First-principles data

## amorphous InGaZnO4 surface with an OH density of 6.9 nm⁻², reaction Hf(NEtMe)4 → Hf(NEtMe)3* + NEtMe* (Hf(NEtMe)4 = tetrakis(ethylmethylamido)hafnium), 2.33 nm² cell
r²SCAN+rVV10 results
remark: one patch of a glass that a learned potential made; the slab has a lower form
dTS(Hf–O) of the bond formed in the reaction: 2.22 Å
dTS(N–Zn) of the bond formed in the reaction: 3.31 Å
dTS(Hf–N) of the bond cleaved in the reaction: 3.20 Å
lower bound on the imaginary frequency along the reaction coordinate at the transition state: 37 cm^-1